Calculated properties

[optB88-vdW//r²SCAN+rVV10] clean (0001) facet of Ru, reaction HfCl4 → HfCl3* + Cl* at a full inhibitor layer of pyridine (bound by pyridine → pyridine*; 2.5 per nm²), slab cell with a surface area of 1.57 nm² (remark: not checked against measurements; the inhibitors move aside, over an unknown barrier): apparent activation energy relative to the separated reactants = -0.84 eV, activation barrier from the adsorbed state = 0.27 eV, inhibitor-induced shift in transition-state energy (inhibited minus uninhibited surface, each at its best site) = 1.40 eV, ΔE_rxn (separated reactants → adsorbed products) = -1.91 eV
[HSE06 on r²SCAN geometries] amorphous InGaZnO4 of low density (4.75 g/cm³), H atom (neighbours In at 1.70 Å (which has 3 O); nearest O at 3.18 and 3.24 Å; H at 2.27 Å) at an O vacancy holding two H (charge 0; as two H on metals; the missing O was bonded to 2 In and 1 Ga; nearest metals Ga at 1.9 Å, In at 2.3 Å, In at 2.3 Å, In at 3.5 Å and Zn at 4.0 Å) (remark: such values missed their lab check, which had only other elements; a learned potential made the glass): ²H quadrupolar coupling constant (C_Q) = 0.067 MHz, η (EFG) = 0.01
[RPBE-D3//r²SCAN+rVV10] Al(NEt2)3 adsorbed on α-cristobalite SiO2(101) with 4.9 single silanols per nm², coverage 0.61 per nm², reacted: AlC12H31N3 (with H from the surface, on O) (remark: the same calculation in r2SCAN+rVV10 missed its lab check; counts from the monomer, though the vapour can be largely dimers; other products may be lower): reactive adsorption energy from the gas (negative if exothermic) = -3.04 eV
[one-shot HSE06 on r²SCAN+rVV10 orbitals and geometries] unsupported (001) nanosheet comprising 2 cationic layers of orthorhombic Pca21-HfO2, polar axis [001], (1×2) surface cell of 52 Å², 1 O²⁻ per cell transferred from the P− to the P+ surface, signs refer to the as-cut polarization (remark: not checked against measurements; the film left that phase as it relaxed, and what it became depends on the search; the k-mesh can miss a band edge): ionization energy I at the face with positive polarization charge = 8.94 eV, ionisation energy at the polarisation's negative face = 8.94 eV, electron affinity χ of the positively poled surface = 3.31 eV, E_vac − E_CBM at the negative polar face = 3.31 eV, calculated energy gap (counting any surface states) = 5.63 eV